Calculated properties

DFT (r2SCAN) gives SrIn2P2 (P63/mmc) a formation energy of -0.79 eV atom⁻¹.

a calculation of effective masses (r2SCAN on HSE06's structure, without spin-orbit coupling) predicts that Na4BiInO6 (C2) has an effective hole mass mh* along the direction of smallest mass of 8.24 m0, a hole effective mass in the heaviest direction of 17.9 m0, a separation ΔE between the top valence band and the next lower band at the hole band edge of 0.06 eV, a minimum interband spacing to the next-higher band over near-edge electron states of 3.75 eV and a minimum splitting between the top two valence bands near the VBM of 0.00 eV.